Task: estimate the LDA result for the (101̄0) surface of Ni₅Al (P6̄2m, No. 189) (3.7-Å-thick slab).
Answer: electron work function 4.34 eV

Task: estimate the rVV10 result for a 2D sheet of AsP (R3̄m, No. 166) (3 monolayers) (remark: doubtful).
Answer: electron work function 4.12 eV

Q: What does PBEsol give for the (010) surface of Zr8N2O (C2/m) (11.5 Å film)?
A: The electron work function is 3.08 eV.

Task: estimate the PBEsol result for the (100) surface of Pd₈Cu₃ (C2/m, No. 12) (8.3-Å-thick slab).
Answer: electron work function 5.05 eV

Task: estimate the HISS+SOC result for the (10-10) surface of Y2Pt4InGa (P-3m1) (7.7 Å film).
Answer: electron work function 3.90 eV

Q: What does PBEsol give for the (001) surface of Hf₄AuS₈ (F4̄3m, No. 216) (5.2-Å-thick slab)?
A: The electron work function is 4.07 eV.

Q: What does HSE06 give for the (001) surface of Ag₂Te₂Se (C2/m, No. 12) (17.1-Å-thick slab)?
A: The electron work function is 5.60 eV.

Task: estimate the PBEsol result for the (110) surface of MoRhPt (I4mm) (3.9 Å film).
Answer: electron work function 5.01 eV

Task: estimate the PBEsol result for the (110) surface of Sc2RuIr (Fm-3m) (4.5 Å film).
Answer: electron work function 4.20 eV

Task: estimate the HSE06 result for the (110) surface of ordered InP₀.₅As₀.₅ (P4/mmm, No. 123) (13.9-Å-thick slab).
Answer: electron work function 4.78 eV

Q: What does r2SCAN give for the (10-10) surface of CoO (P63mc) (11.7 Å film) (remark: not the ground state; doubtful)?
A: The electron work function is 5.82 eV.
When CoO (Fm-3m) is measured, the work function is 4.6 eV (photoemission spectroscopy).

Q: What does LDA give for the (11-20) surface of GaAlAs2 (P-3m1) (7.5 Å film)?
A: The electron work function is 5.43 eV.